Computed values

[DFT (r2SCAN)] Sc8Cd3Ag in C2/m, +2.25% shear strain between [010] and [100]: mean distance to the nearest neighbour = 3.051 Å, shortest distance from Sc to its first shell of neighbours = 3.034 Å, longest distance from Sc to its first shell of neighbours = 3.342 Å
[DFT (r2SCAN)] BaCu2O2 in I41/amd, +2% uniaxial strain along [100], other dimensions held: mean distance to the nearest neighbour = 1.994 Å, shortest distance from Ba to its first shell of neighbours = 2.623 Å, longest distance from Ba to its first shell of neighbours = 2.922 Å
[r2SCAN+D3(BJ)] SnPt₂STe₄Se in Cm, monoclinic, sheared by +3% between the [001] and [010] axes: mean distance to the nearest neighbour = 2.591 Å, shortest distance from Te to its first shell of neighbours = 2.656 Å, longest distance from Te to its first shell of neighbours = 3.577 Å
[DFT (r2SCAN)] CaLa₃Te₄ in Cmmm, orthorhombic, constrained to the SrLa₃Te₄ lattice: mean distance to the nearest neighbour = 3.242 Å, mean distance from the Ca site to its 6 nearest neighbours = 3.222 Å
[hybrid DFT (HSE06)] Al5As4Sb in Imm2, +3.6% biaxial strain in the (001) plane, other dimensions held: mean distance to the nearest neighbour = 2.534 Å, shortest distance from Al to its first shell of neighbours = 2.511 Å, longest distance from Al to its first shell of neighbours = 2.706 Å
[hybrid DFT (HSE06)] CdZn₂HgS₄ in I4̄, tetragonal, constrained to the CdZn₂HgSe₄ lattice: mean distance to the nearest neighbour = 2.520 Å, mean distance from the S site to its 4 nearest neighbours = 2.569 Å
[DFT (r2SCAN)] Rb₂CaMn₂Te₄ in C2/m, monoclinic, constrained to the Cs₂CaMn₂Te₄ lattice: mean distance to the nearest neighbour = 3.009 Å, mean distance from the Rb site to its 14 nearest neighbours = 4.178 Å
[DFT (r2SCAN)] Cu₂Ni₃Sn₂ in Cm, monoclinic, sheared by +4.5% between the [100] and [010] axes: mean distance to the nearest neighbour = 2.451 Å, shortest distance from Ni to its first shell of neighbours = 2.403 Å, longest distance from Ni to its first shell of neighbours = 2.693 Å
[DFT (r2SCAN)] BaCaTe2 in P4/mmm, on the lattice of BaSrTe2: mean distance to the nearest neighbour = 3.450 Å, mean distance from the Ca site to its 6 nearest neighbours = 3.451 Å
[DFT (PBEsol)] NiBiF₅ in C2/c, monoclinic, ↑↑↓↓ spin order: mean distance to the nearest neighbour = 2.015 Å
[DFT (r2SCAN)] PdAlSn in R3m, rhombohedral, constrained to the PdInSn lattice: mean distance to the nearest neighbour = 2.682 Å, mean distance from the Al site to its 3 nearest neighbours = 2.539 Å
[hybrid DFT (HSE06)] BaCF in C2/m, monoclinic, sheared by +3% between the [100] and [010] axes: mean distance to the nearest neighbour = 2.188 Å, shortest distance from C to its first shell of neighbours = 1.251 Å, longest distance from C to its first shell of neighbours = 1.251 Å